Simulation summary

AsPS3 in Pc / HSE06+D3(BJ) (remark: doubtful: it includes the strain energy of another functional's geometry) / mixing enthalpy with respect to P21/c As₂S₃ and P21/c P₂S₃ -3.107 meV/atom